Relaxed structures from a DFT study of these cases:
- Ar on Co's site in CoSi2 (Fm-3m)
- Ar on Si's site in CoSi2 (Fm-3m)
- an added Ar atom in CoSi2 (Fm-3m)

They can include metastable forms and reference structures, such as a clean host or a free molecule. Learned potentials proposed many of the starting structures, and made any amorphous part.

A periodic cell (ArCo64Si128), relaxed in r2SCAN:
193
Lattice="0 10.632 10.632 10.632 0 10.632 10.632 10.632 0" pbc="T T T"
Co 7.974 7.974 0.001
Si 6.65 6.65 1.319
Si 9.298 9.298 1.319
Si 1.12 1.12 1.527
Si 4.196 4.196 1.527
Co 2.658 2.658 2.612
Co 2.658 0.052 2.691
Co 0.052 2.658 2.691
Co 5.264 2.658 2.691
Co 2.658 5.264 2.691
Si 6.658 3.997 4.001
Si 6.65 6.65 3.983
Si 3.997 6.658 4.001
Si 9.296 6.652 3.976
Si 6.652 9.296 3.976
Si 9.298 9.298 3.983
Si 11.951 9.29 4.001
Si 9.29 11.951 4.001
Si 4.043 1.273 4.1
Si 1.273 4.043 4.1
Si 4.043 4.043 4.1
Si 11.905 11.905 4.1
Co 2.658 2.658 5.271
Co 5.342 5.342 5.346
Co 7.974 7.974 5.316
Co 10.606 10.606 5.346
Si 9.277 3.997 6.613
Si 9.306 6.642 6.647
Si 11.95 6.67 6.613
Si 3.997 9.277 6.613
Si 6.642 9.306 6.647
Si 6.67 11.95 6.613
Si 6.647 1.332 6.654
Si 3.99 3.99 6.662
Si 6.647 3.984 6.654
Si 1.332 6.647 6.654
Si 3.984 6.647 6.654
Si 6.66 6.66 6.658
Si 9.288 9.288 6.658
Si 11.964 9.301 6.654
Si 14.616 9.301 6.654
Si 9.301 11.964 6.654
Si 11.958 11.958 6.662
Si 14.622 11.958 6.662
Si 9.301 14.616 6.654
Si 11.958 14.622 6.662
Co 7.969 5.317 7.976
Co 5.317 7.969 7.976
Co 10.631 7.978 7.976
Co 15.949 7.978 7.976
Co 7.978 10.631 7.976
Co 13.29 10.641 7.973
Co 18.601 10.631 7.976
Co 10.641 13.29 7.973
Co 15.939 13.29 7.973
Co 7.978 15.949 7.976
Co 13.29 15.939 7.973
Co 10.631 18.601 7.976
Si 11.674 4.274 8.987
Si 4.274 11.674 8.987
Si 9.229 1.341 9.297
Si 6.627 3.987 9.301
Si 9.229 3.975 9.297
Si 3.987 6.627 9.301
Si 6.642 6.642 9.307
Si 9.292 6.656 9.304
Si 11.973 6.719 9.297
Si 14.607 6.719 9.297
Si 1.341 9.229 9.297
Si 3.975 9.229 9.297
Si 6.656 9.292 9.304
Si 9.306 9.306 9.307
Si 11.961 9.321 9.301
Si 14.619 9.321 9.301
Si 17.274 9.306 9.307
Si 6.719 11.973 9.297
Si 9.321 11.961 9.301
Si 11.963 11.963 9.307
Si 14.617 11.963 9.307
Si 17.259 11.961 9.301
Si 6.719 14.607 9.297
Si 9.321 14.619 9.301
Si 11.963 14.617 9.307
Si 14.617 14.617 9.307
Si 9.306 17.274 9.307
Si 11.961 17.259 9.301
Co 5.315 5.315 10.63
Co 10.654 5.294 10.618
Co 7.974 7.974 10.633
Co 13.29 7.98 10.644
Co 10.633 10.633 10.63
Co 15.947 10.633 10.63
Co 5.294 10.654 10.618
Co 7.98 13.29 10.644
Co 13.29 13.29 10.63
Co 18.6 13.29 10.644
Co 10.633 15.947 10.63
Co 13.29 18.6 10.644
Si 9.259 3.981 11.97
Si 6.643 6.643 11.96
Si 9.298 6.65 11.951
Si 11.967 6.689 11.97
Si 14.613 6.689 11.97
Si 3.981 9.259 11.97
Si 6.65 9.298 11.951
Si 9.305 9.305 11.96
Si 11.954 9.318 11.961
Si 14.626 9.318 11.961
Si 17.275 9.305 11.96
Si 6.689 11.967 11.97
Si 9.318 11.954 11.961
Si 11.962 11.962 11.954
Si 14.618 11.962 11.954
Si 17.262 11.954 11.961
Si 19.891 11.967 11.97
Si 6.689 14.613 11.97
Si 9.318 14.626 11.961
Si 11.962 14.618 11.954
Si 14.618 14.618 11.954
Si 17.262 14.626 11.961
Si 9.305 17.275 11.96
Si 11.954 17.262 11.961
Si 14.626 17.262 11.961
Si 11.967 19.891 11.97
Si 11.752 4.196 12.159
Si 4.196 11.752 12.159
Co 7.977 5.315 13.285
Co 5.315 7.977 13.285
Co 10.633 7.971 13.285
Co 15.946 7.971 13.285
Co 7.971 10.633 13.285
Co 13.29 10.63 13.279
Co 18.609 10.633 13.285
Co 10.63 13.29 13.279
Co 15.95 13.29 13.279
Co 7.971 15.946 13.285
Co 13.29 15.95 13.279
Co 10.633 18.609 13.285
Si 9.298 6.65 14.615
Si 11.951 6.658 14.633
Si 6.65 9.298 14.615
Si 9.296 9.296 14.608
Si 11.963 9.304 14.607
Si 14.617 9.304 14.607
Si 6.658 11.951 14.633
Si 9.304 11.963 14.607
Si 11.951 11.951 14.584
Si 14.629 11.951 14.584
Si 17.276 11.963 14.607
Si 9.304 14.617 14.607
Si 11.951 14.629 14.584
Si 14.629 14.629 14.584
Si 17.276 14.617 14.607
Si 19.922 14.629 14.633
Si 11.963 17.276 14.607
Si 14.617 17.276 14.607
Si 17.284 17.284 14.608
Si 14.629 19.922 14.633
Co 7.974 7.974 15.948
Co 13.29 7.964 15.934
Co 10.624 10.624 15.927
Co 15.956 10.624 15.927
Co 7.964 13.29 15.934
Co 13.29 13.29 15.902
Co 18.615 13.29 15.934
Co 10.624 15.956 15.927
Co 15.956 15.956 15.927
Co 13.29 18.615 15.934
Co 21.238 15.974 15.978
Co 15.974 21.238 15.978
Si 11.95 9.277 17.245
Si 9.277 11.95 17.245
Si 11.964 11.964 17.177
Si 14.616 11.964 17.177
Si 11.964 14.616 17.177
Si 14.616 14.616 17.177
Si 17.302 14.629 17.245
Si 14.629 17.302 17.245
Si 9.306 9.306 17.279
Si 17.274 17.274 17.279
Si 19.92 17.292 17.29
Si 17.292 19.92 17.29
Co 13.29 10.621 18.573
Co 10.621 13.29 18.573
Co 15.959 13.29 18.573
Co 13.29 15.959 18.573
Si 11.674 11.674 19.619
Si 14.906 14.906 19.619
Si 17.288 17.288 19.936
Si 19.924 19.924 19.936
Ar 13.29 13.29 20.929
Co 10.654 10.654 21.25
Co 15.926 15.926 21.25
